DFT results

We ran PBE0-D3(BJ) on r2SCAN+rVV10 geometries on one Ne atom in amorphous silicon oxyfluoride (SiOF) whose F atomic fraction is 7% (represented by Si36F8O68) (at one cell's lowest site, centred 3.03 Å from the nearest atom of the undisturbed glass, closest contact Ne to F 3.03 Å) (remark: not checked against measurements; the glass is a bond-switching model) and found that its E_sol (vs. free gas, < 0 if bound) is -0.08 eV.